nevskite (BiSe) (P-3m1), conduction electrons / HSE06 + spin-orbit coupling / thermopower S with 1e+21 carriers/cm³ at 600 K: -42 μV K⁻¹
orthorhombic In2O5Ra2 (Ima2), substitutional magnesium impurity at the indium site, 4b lattice site, (x, y, z) = (0.25, 0.56, 0.02), growth limit where this defect forms most easily / r2SCAN with HSE06 band edges / energy of defect formation with the Fermi level at the gap centre: 0.89 eV
rhombohedral FNPu (R-3m) / DFT (r2SCAN) / net magnetic moment μ: 1.33 Bohr magnetons per atom
glassy GeO2, carbon interstitial / hybrid DFT (HSE06) (remark: this method missed its lab check; a learned potential made the glass) / standard deviation over sites of the vertical charge transition level above the VBM, charge +1 to 0: 0.26 eV / standard deviation over sites of the vertical charge transition level above the VBM, charge 0 to +1: 0.16 eV
tetragonal Al2AuCaGa (I4mm), 197Au Mössbauer spectrum / DFT (r2SCAN) / quadrupole splitting ΔEQ of Au: -1.72 mm/s / gold electric field gradient (Vzz): -16.2 ×10²¹ V/m² / ηQ(Au): 0.00
monoclinic InIr2Si (P2/m), 193Ir Mössbauer spectrum / DFT (r2SCAN) / quadrupole splitting ΔEQ of Ir: 1.01 mm/s / iridium electric field gradient (Vzz): 6.31 ×10²¹ V/m² / ηQ(Ir): 0.50
glassy arsenic-tellurium-sulfur (7 at.% As, 20 at.% Te and 73 at.% S) / r2SCAN+rVV10 / E_form: 0.065 eV/atom
monoclinic GaMnO6Te (C2/c) / r2SCAN + spin-orbit coupling / orbital moment μL of Mn for b-axis magnetisation: -0.015 μB / Mn orbital moment for magnetization along [1 0 −0.73]: -0.012 μB